the Boltzmann equation for a metal (r²SCAN, scaled by Ziman's formula, with PBEsol's spin-orbit correction) gives ScHf in Pmma, no. 51 (spin-orbit: if heavy) an electron-phonon resistivity at 77 K in the Ziman approximation of 13.93 uOhm cm.

the Boltzmann equation for a metal (r²SCAN, scaled by Ziman's formula, with PBEsol's spin-orbit correction) gives MgHf3N4 in Pm-3m, no. 221 an electron-phonon resistivity at 77 K in the Ziman approximation of 2.01 uOhm cm.

the Boltzmann equation for a metal (r²SCAN, scaled by Ziman's formula, with PBEsol's spin-orbit correction) predicts that ZrTa2N in P4/nmm, no. 129 has an electron-phonon resistivity at 77 K in the Ziman approximation of 6.14 uOhm cm.

the Boltzmann equation for a metal (r²SCAN, scaled by Ziman's formula, with PBEsol's spin-orbit correction) gives Hf3NiN in Cmcm, no. 63 an electron-phonon resistivity at 77 K in the Ziman approximation of 5.35 uOhm cm.

the Boltzmann equation for a metal (r²SCAN, scaled by Ziman's formula, with PBEsol's spin-orbit correction) predicts that Y3PtAg2 in P-3m1 has an electron-phonon resistivity at 77 K in the Ziman approximation of 5.01 uOhm cm.

the Boltzmann equation for a metal (r²SCAN, scaled by Ziman's formula, with PBEsol's spin-orbit correction) gives Hf2GaN in P63/mmc, no. 194 an electron-phonon resistivity at 77 K in the Ziman approximation of 4.21 uOhm cm.

the Boltzmann equation for a metal (r²SCAN, scaled by Ziman's formula, with PBEsol's spin-orbit correction) predicts that Sc2TaC2 in C2/c, no. 15 has an electron-phonon resistivity at 77 K in the Ziman approximation of 2.16 uOhm cm.

the Boltzmann equation for a metal (r²SCAN, scaled by Ziman's formula, with PBEsol's spin-orbit correction) gives Hf2AlN MAX phase an electron-phonon resistivity at 77 K in the Ziman approximation of 2.46 uOhm cm.

the Boltzmann equation for a metal (r²SCAN, scaled by Ziman's formula, with PBEsol's spin-orbit correction) predicts that anti-Th3P4-type La4Sb3 has an electron-phonon resistivity at 77 K in the Ziman approximation of 41.40 uOhm cm.

the Boltzmann equation for a metal (r²SCAN, scaled by Ziman's formula, with PBEsol's spin-orbit correction) gives Ca3Pt3Al in Cmcm, no. 63 an electron-phonon resistivity at 77 K in the Ziman approximation of 5.21 uOhm cm.

the Boltzmann equation for a metal (r²SCAN, scaled by Ziman's formula, with PBEsol's spin-orbit correction) gives Cu2GeTe2Se in Imm2, no. 44 an electron-phonon resistivity at 77 K in the Ziman approximation of 15.77 uOhm cm.

the Boltzmann equation for a metal (r²SCAN, scaled by Ziman's formula, with PBEsol's spin-orbit correction) gives Pd7Tl in Fm-3m, no. 225 an electron-phonon resistivity at 77 K in the Ziman approximation of 4.18 uOhm cm.